With DFT-r2SCAN, we obtain for TiFeCoIn in F-43m a calculated band gap Eg of 0.0 eV.
With DFT-HSE06, we obtain for the (010) facet of Mg2La3In4 in C2/m, monoclinic (film thickness 7.4 Å) a calculated band gap Eg of 0.0 eV.